Computed values

formula	space group	functional	result
SrBe₆ON₄	No. 15	r2SCAN shifted to the HSE06 gap	RI at 589 nm (along c) 2.02; refractive index for 589 nm light polarised parallel to the b-axis 2.02; na(589 nm) 2.06
Cs₄AuF	No. 63	r2SCAN meta-GGA	mean atomic volume 68.5 A^3/atom
ordered Cu₃Ga₀.₅Al₀.₅	No. 25	r2SCAN meta-GGA	zz component of the Ga electric-field-gradient tensor in its principal axis system -0.78 ×10²¹ V/m²; EFG asymmetry parameter η at the Ga site 0.50; absolute value of the nuclear quadrupole coupling constant of gallium 3.20 MHz; highest Ga NQR frequency 1.67 MHz; zz component of the Al electric-field-gradient tensor in its principal axis system -0.11 ×10²¹ V/m²; EFG asymmetry parameter η at the Al site 0.86
BaAg₃Ga	No. 42	r2SCAN meta-GGA	heat of formation -0.24 eV atom⁻¹
Ca3Ga2P4	C2/c	r2SCAN meta-GGA	pressure derivative of the band gap -19.5 meV/GPa; calculated band-gap deformation potential dE_g/d ln V 1.16 eV; calculated derivative of the smallest direct gap with respect to ln V 2.02 eV; hydrostatic bulk modulus 59.7 GPa
Pd₂Al	No. 62	r2SCAN meta-GGA	mean Bader atomic volume of palladium 18.4 Å^3; mean Bader atomic volume of aluminum 6.1 Å^3
La₃Ag₂Au₄	No. 12	r2SCAN meta-GGA	5d-projected local density of states at the Fermi level per eV per lanthanum atom 1.30; 4f-projected local density of states at the Fermi level per eV per lanthanum atom 0.16; 4d-projected local density of states at the Fermi level per eV per silver atom 0.038; 5d-projected local density of states at the Fermi level per eV per gold atom 0.061
Ag₃ClF₄	No. 9	r2SCAN meta-GGA	heat of formation -1.14 eV atom⁻¹
SrNiIn₃	No. 62	r2SCAN meta-GGA	mean Bader atomic volume of strontium 20.5 Å^3; mean Bader atomic volume of nickel 17.5 Å^3; mean Bader atomic volume of indium 26.6 Å^3
SrPd₁₂Si₆	No. 166	r2SCAN meta-GGA	mean atomic volume 16.1 A^3/atom
Gd₃Fe₄AmO₁₂	No. 6	r2SCAN+U	heat of formation -2.74 eV atom⁻¹
LaNi2RuGa4	R-3m	r2SCAN meta-GGA	400–700 nm absorption cross section per volume of a sphere in water in the small-particle limit 17 μm²/μm³; 700–1350 nm absorption cross section per volume of a sphere in water in the small-particle limit 5.7 μm²/μm³
CuPd3O6	Cmmm	r2SCAN+U	Cu 3d PDOS per atom integrated over occupied states 9.2; normalized first moment of the occupied Cu 3d projected density of states about EF -4.32 eV; Pd 4d PDOS per atom integrated over occupied states 8.1; normalized first moment of the occupied Pd 4d projected density of states about EF -4.04 eV; O 2p PDOS per atom integrated over occupied states 4.9; normalized first moment of the occupied O 2p projected density of states about EF -4.49 eV
Ni₉Ga₂Al	No. 123	r2SCAN meta-GGA	heat of formation -0.33 eV atom⁻¹
C₁₅H₁₃NO₇S	No. 2	r2SCAN+rVV10 shifted to the HSE06 gap	direct absorption onset at α = 1 μm⁻¹ 3.15 eV; calculated absorption onset relative to the band gap 0.05 eV; direct absorption onset at α = 10 μm⁻¹ 3.17 eV; 589 nm absorption coefficient due to k-conserving transitions 0.00 per μm; maximum theoretical PV efficiency for a 0.5-micrometer-thick absorber (direct absorption only) 3.0 %
LaPtCu2Ga2	Cmmm	r2SCAN meta-GGA	Cu 3d PDOS per atom integrated over occupied states 9.7; normalized first moment of the occupied Cu 3d projected density of states about EF -3.33 eV; Ga 4s PDOS per atom integrated over occupied states 1.2; normalized first moment of the occupied Ga 4s projected density of states about EF -7.08 eV; Ga 4p PDOS per atom integrated over occupied states 2.3; normalized first moment of the occupied Ga 4p projected density of states about EF -3.49 eV